Simulation summary

Formula  Symmetry  Case  Theory  Result
cubic Ni₃Si  Pm3̄m  one excess Cr atom, Ni-site kick-out, with the displaced Ni kept in the cell  r2SCAN  Bader charge of Cr 0.87 e; magnetic moment of Cr 2.80 μB; relaxation volume 22.6 Å³; shortest Cr-Ni distance 2.50 Å; shortest Cr-Si distance 2.58 Å
hexagonal B₂Ti  P6/mmm  chromium-on-titanium substitution  r2SCAN  Bader charge of Cr 1.10 e; magnetic moment of Cr 1.77 μB; relaxation volume -2.0 Å³; shortest Cr-B distance 2.36 Å; shortest Cr-Ti distance 3.03 Å